non-crystalline In-Ga oxide of metal composition In:Ga = 1:1, H atom (of a hydroxyl; nearest O at 0.977 and 2.13 Å; its O has Ga at 2.06 Å (which has 5 O), In at 2.24 Å (4 O), In at 2.30 Å (5 O)) at interstitial H (charge -1; as a hydroxyl; nearest metals Ga at 2.6 Å, In at 2.7 Å, In at 2.9 Å, In at 2.9 Å and Ga at 2.9 Å); HSE06 on r2SCAN geometries (remark: such values missed their lab check, which had only other elements; a learned potential made the glass; metals trap two of the electrons, and in HSE06 such forms are almost never as stable as charge +1); electric quadrupole coupling constant C_Q of the ²H nucleus: 0.263 MHz; quadrupole asymmetry parameter η: 0.03
amorphous In-Ga-Zn oxide (In:Ga:Zn = 1:4:1), H atom (neighbours Ga at 1.57 Å (which has 4 O); nearest O at 2.34 and 2.44 Å) at interstitial H (charge -1; as H on metal; nearest metals Ga at 1.6 Å, Zn at 2.4 Å, Ga at 2.8 Å, Zn at 2.9 Å and Ga at 3.0 Å); DFT (r2SCAN) (remark: such values missed their lab check, which had only other elements; a learned potential made the glass; usually not the lowest form at this charge); electric quadrupole coupling constant C_Q of the ²H nucleus: 0.069 MHz; quadrupole asymmetry parameter η: 0.05